| Compound | Space group | Case | Method | Result |
|---|---|---|---|---|
| LaIrPd | Imma | +1.5% biaxial strain in the (001) plane | HSE | density of states within about 0.2 eV of the Fermi level 0.462 states/eV per atom; energy relative to the unstrained cell 3.348 meV/atom; mean in-plane stress, positive in tension 1.799 GPa |
| IrPb2 | Fm-3m | - | BLYP | density of states within about 0.2 eV of the Fermi level 0.509 states/eV per atom; mean Fermi velocity 6.558 10⁵ m/s; shear modulus (Hill average) 19.93 GPa; Young's modulus (Hill average) 54.32 GPa; elastic constant C11 106.7 GPa; elastic constant C12 45.40 GPa |